When V(Zr)^{0} in Y3ZrO [No. 221] (40-atom cell) is calculated with HSE06, the density of states N(E) averaged over approximately EF ± 0.4 eV is 0.976 states/eV per atom.

We ran PBEsol on the (110) surface of HfMnIrRh [F-43m] (6.6 Å film) (remark: doubtful) and found that its near-EF spin polarization is 26.09 %.

When MgMnRhPt [F-43m] is calculated with HSE06 (remark: doubtful: it includes the strain energy of another functional's geometry), the formation energy per atom is -0.77 eV/atom.

When the (100) surface of Zr2Ti2BiSb [I4mm] (4.0 Å film) is calculated with PBEsol, the density of states N(E) averaged over approximately EF ± 0.2 eV is 1.434 states/eV per atom.

When the (100) Pt8Sb surface [No. 139] (8.4 Å film) is calculated with r2SCAN, the specific surface energy is 1.89 J m-2.

We ran HSE06 on Sc(Cu) (site 1 of 2) in kesterite-type CZTS (1 in 8) and found that its calculated largest gap near EF is 0.899 eV and its calculated electronic gap between occupied and empty levels is 0.000 eV.

We ran HISS on the (110) W4Pt5Cu surface [No. 123] (7.7 Å film) (remark: doubtful: it includes the strain energy of another functional's geometry) and found that its specific surface energy is 2.86 J m-2.

We ran rSCAN on Pb(Na) (site 2 of 2) in Na2TaBiO6 [No. 146] (1 in 8) (remark: doubtful: it includes the strain energy of another functional's geometry) and found that its substitution energy is 1.12 eV.

When the (001) surface of Ta2WMo8 [C2/m] (20.5 Å film) is calculated with r2SCAN, the mean nearest-neighbour (NN) spacing is 2.680 Å, the extent of the slab's atomic coordinates along the surface normal is 19.49 Å and the shortest nearest-neighbor distance is 2.501 Å.

We ran PET-OMat-S (machine-learned potential) on V2MoAu [No. 123] (remark: without LO-TO splitting) and found that its highest optical phonon frequency at Γ is 282 cm^-1.

We ran PBEsol on Zr2ScRhCu2Al3 [No. 38] and found that its excess enthalpy over a mechanical mixture of P-62m Zr3RhCu2Al3 and P-62m Sc3RhCu2Al3 is 5.494 meV per atom.

We ran PBEsol on Mo12PtAg2Al [No. 10] and found that its density of states N(E) averaged over approximately EF ± 0.4 eV is 0.760 states/eV per atom.

When Sn(Ga) in L12 ScGa3 [No. 221] (1 in 24) is calculated with PET-MAD-S 1.6 (machine-learned potential), the substitution energy is 0.56 eV.

We ran optPBE-vdW on Zn(i)^{0} in Zr4Zn2In5 [No. 10] (33-atom cell, from the pure elements) (remark: doubtful: it includes the strain energy of another functional's geometry) and found that its formation enthalpy is 1.13 eV.

We ran r²SCAN+rVV10 on Mo(Fe) in Mn3Fe2Ge3 [No. 193] (1 in 8) and found that its substitution energy is 0.06 eV.

When Co substituting for Al in 2H-CuAlO2 [P63/mmc] (1 in 8) is calculated with LDA (remark: doubtful: it includes the strain energy of another functional's geometry), the substitution energy is 4.93 eV.

We ran r²SCAN+D3(BJ)-ATM+SOC on a neutral Ge vacancy in La3AgAl3Ge2 [P31m] (27-atom cell, from the pure elements) (remark: doubtful: it includes the strain energy of another functional's geometry) and found that its formation enthalpy is 2.02 eV.

We ran TASK on a slab cut parallel to the (110) plane of Cs2Ga2As2O (about 8 Å thick (on the ordered crystal's own axes), with K for the outermost Cs) and found that its calculated direct gap Eg,dir is 2.561 eV.

We ran PBEsol on AgInSn [R3m] and found that its formation energy per atom is 0.05 eV/atom.

We ran HSE06 on the (100) surface of Cd3Zn2S3Te2 [I-4m2] (6.3 Å film) and found that its VBM depth below vacuum is 5.63 eV.

We ran r2SCAN on the (100) surface of Sc4SiPS2 [I-4m2] (7.9 Å film) (remark: doubtful) and found that its density of states N(E) averaged over approximately EF ± 0.2 eV is 0.280 states/eV per atom.

When AgCu4 [No. 12] is calculated with r²SCAN+D3(BJ)-ATM, the formation energy per atom is 0.09 eV/atom.

When the (100) surface of YbAu2Si2 [I4/mmm] (6.4 Å film) is calculated with PBEsol (remark: doubtful), the density of states N(E) averaged over approximately EF ± 0.2 eV is 1.836 states/eV per atom.

When Te(Sn) in 4H-tin disulfide (1 in 18) is calculated with BEEF-vdW, the substitution energy is 1.51 eV.

When Ru(Ge) (6-fold site) in Ge3N4 (germanium nitride) [No. 141] (1 in 12) is calculated with PBEsol, the total spin magnetic moment of the cell is 2 μB and the maximum local spin moment is 1.138 μB.

When V(F)^{0} (site 1 of 2) in CsAgF3 [No. 65] (30-atom cell, from the pure elements) is calculated with r²SCAN+SOC, the formation enthalpy is 2.20 eV.

We ran optB88-vdW on a neutral Sc vacancy (site 2 of 2) in Mg3Sc6O [R-3m] (40-atom cell, from the pure elements) (remark: doubtful: it includes the strain energy of another functional's geometry) and found that its formation enthalpy is 1.26 eV.

When the (100) surface of AgZn2GaO4 [I-42m] (7.2 Å film) is calculated with HISS, the VBM depth below vacuum is 8.28 eV.

When H(i)^{0} in CsAcSSe [No. 160] (28-atom cell) is calculated with DD-RSH-CAM, the calculated largest gap near EF is 2.505 eV, the calculated electronic gap between occupied and empty levels is 2.505 eV and the maximum local spin moment is 0.208 μB.

We ran EAM (force field) on PtPd4Au4 [No. 139] and found that its atomic volume is 15.7 Å^3/atom.

When Al substituting for Sb (6-fold site) in Sb4Te3 [R-3m] (1 in 16) is calculated with WC, the substitution energy is -0.58 eV.

We ran PBEsol on the (010) NbV2C surface [No. 63] (13.2 Å film) and found that its WF is 4.01 eV.